DFT results

NiAs-type BaO [P6₃/mmc], -1% biaxial strain in the (11-20) plane; rigid-ion Morse (force field); strain-induced change in total energy 1.271 meV/atom; mean biaxial stress (tension positive) -0.971 GPa